{"compound": "barium tantalum nitride (Ba2TaN3)", "space_group": "C2/c", "method": "DFT-HSE06", "calculated smallest valence-to-conduction band separation at the same k-point [eV]": 2.99, "calculated energy gap including spin-orbit interaction [eV]": 2.97}
{"compound": "sodium lutetium telluride (NaLuTe2)", "space_group": "R-3m", "method": "DFT-HSE06", "calculated smallest valence-to-conduction band separation at the same k-point [eV]": 3.22, "calculated energy gap including spin-orbit interaction [eV]": 1.54}